We ran r²SCAN+U on potassium uranium oxide (KU3O9) [Cmmm, orthorhombic] and found that its mean Bader charge on potassium atoms is 0.90 e, its mean Bader charge on uranium atoms is 3.03 e and its mean Bader charge on oxygen atoms is -1.11 e.
We ran r²SCAN on Ba8PdAg2 [C2/m] and found that its mean Bader charge on barium atoms is 0.68 e, its mean Bader charge on palladium atoms is -1.96 e and its mean Bader charge on silver atoms is -1.76 e.
When barium copper magnesium selenide (BaCuMg2Se4) [Cmcm, orthorhombic] is calculated with r²SCAN, the mean Bader charge on barium atoms is 1.43 e, the mean Bader charge on copper atoms is 0.43 e, the mean Bader charge on magnesium atoms is 1.69 e and the mean Bader charge on selenium atoms is -1.31 e.
We ran r²SCAN+rVV10 on Ga2TeSe2 [I4_1md, tetragonal] and found that its mean Bader charge on gallium atoms is 0.94 e, its mean Bader charge on tellurium atoms is -0.46 e and its mean Bader charge on selenium atoms is -0.71 e.
We ran r²SCAN on Fe4Ni3 intermetallic [I4/mmm, tetragonal] and found that its mean Bader charge on iron atoms is 0.22 e and its mean Bader charge on nickel atoms is -0.29 e.
We ran r²SCAN+U on MnFe3Cr2(PO4)6 [P1, triclinic] and found that its mean Bader charge on manganese atoms is 1.97 e, its mean Bader charge on iron atoms is 2.04 e, its mean Bader charge on chromium atoms is 2.00 e, its mean Bader charge on phosphorus atoms is 3.90 e and its mean Bader charge on oxygen atoms is -1.48 e.
We ran r²SCAN+rVV10 on IrAgBi6 intermetallic [C2/m, monoclinic] and found that its mean Bader charge on iridium atoms is -0.84 e, its mean Bader charge on silver atoms is -0.22 e and its mean Bader charge on bismuth atoms is 0.18 e.
We ran r²SCAN on potassium terbium molybdenum oxide (KTbMo2O8) [Pbcn, orthorhombic] and found that its mean Bader charge on potassium atoms is 0.90 e, its mean Bader charge on terbium atoms is 2.29 e, its mean Bader charge on molybdenum atoms is 2.75 e and its mean Bader charge on oxygen atoms is -1.09 e.
We ran r²SCAN on strontium rhodium silicide (SrRh4Si3) [P4/mmm, tetragonal] and found that its mean Bader charge on strontium atoms is 1.37 e, its mean Bader charge on rhodium atoms is -0.84 e and its mean Bader charge on silicon atoms is 0.66 e.
We ran r²SCAN on NiInZrS3 [P21/m] and found that its mean Bader charge on nickel atoms is 0.39 e, its mean Bader charge on indium atoms is 0.78 e, its mean Bader charge on zirconium atoms is 2.08 e and its mean Bader charge on sulfur atoms is -1.08 e.
We ran r²SCAN+U on Sc2HfVO6 [R3] and found that its mean Bader charge on scandium atoms is 2.08 e, its mean Bader charge on hafnium atoms is 2.66 e, its mean Bader charge on vanadium atoms is 1.57 e and its mean Bader charge on oxygen atoms is -1.40 e.
We ran r²SCAN on yttrium palladium selenide (Y6PdSe5) [C2/m, monoclinic] and found that its mean Bader charge on yttrium atoms is 1.73 e, its mean Bader charge on palladium atoms is -2.42 e and its mean Bader charge on selenium atoms is -1.59 e.
When Ba2Pd2Ag intermetallic [Immm, orthorhombic] is calculated with r²SCAN, the mean Bader charge on barium atoms is 1.17 e, the mean Bader charge on palladium atoms is -0.90 e and the mean Bader charge on silver atoms is -0.53 e.
When C10H7F2MnO2 [P-1, triclinic] is calculated with r²SCAN+rVV10, the mean Bader charge on manganese atoms is 1.05 e, the mean Bader charge on hydrogen atoms is 0.10 e, the mean Bader charge on carbon atoms is 0.21 e, the mean Bader charge on oxygen atoms is -1.22 e and the mean Bader charge on fluorine atoms is -0.69 e.
When Au3InSn intermetallic [P2_1/m, monoclinic] is calculated with r²SCAN, the mean Bader charge on gold atoms is -0.52 e, the mean Bader charge on indium atoms is 0.79 e and the mean Bader charge on tin atoms is 0.78 e.
We ran r²SCAN on CoPtBe2 intermetallic [Fm-3m, cubic] and found that its mean Bader charge on cobalt atoms is -0.42 e, its mean Bader charge on platinum atoms is -2.78 e and its mean Bader charge on beryllium atoms is 1.60 e.
We ran r²SCAN on V10Ge6N [P-31m] and found that its mean Bader charge on vanadium atoms is 0.92 e, its mean Bader charge on germanium atoms is -1.25 e and its mean Bader charge on nitrogen atoms is -1.71 e.
We ran r²SCAN on Ba2Au3Ga6 intermetallic [P-62m, hexagonal] and found that its mean Bader charge on barium atoms is 1.29 e, its mean Bader charge on gold atoms is -1.12 e and its mean Bader charge on gallium atoms is 0.13 e.
We ran r²SCAN on calcium bismuth tin oxide (CaBi2SnO6) [R3, rhombohedral] and found that its mean Bader charge on calcium atoms is 1.59 e, its mean Bader charge on bismuth atoms is 1.90 e, its mean Bader charge on tin atoms is 2.52 e and its mean Bader charge on oxygen atoms is -1.32 e.
We ran r²SCAN on vanadium carbide (V8C7) [P4_332, cubic] and found that its mean Bader charge on vanadium atoms is 1.48 e and its mean Bader charge on carbon atoms is -1.69 e.
When CaIrO3-type NaCoF3 is calculated with r²SCAN+U, the mean Bader charge on sodium atoms is 0.91 e, the mean Bader charge on cobalt atoms is 1.53 e and the mean Bader charge on fluorine atoms is -0.81 e.
We ran r²SCAN on D8m pentamolybdenum trisilicide and found that its mean Bader charge on molybdenum atoms is 0.33 e and its mean Bader charge on silicon atoms is -0.55 e.
We ran r²SCAN+rVV10 on NbO(N2H6)F5·H2O [Pnma, orthorhombic] and found that its mean Bader charge on nitrogen atoms is -0.81 e, its mean Bader charge on hydrogen atoms is 0.57 e, its mean Bader charge on niobium atoms is 3.00 e, its mean Bader charge on oxygen atoms is -1.16 e and its mean Bader charge on fluorine atoms is -0.73 e.
We ran r²SCAN on Rh2Ir2Cu intermetallic [P-3m1, trigonal] and found that its mean Bader charge on rhodium atoms is -0.06 e, its mean Bader charge on iridium atoms is -0.03 e and its mean Bader charge on copper atoms is 0.17 e.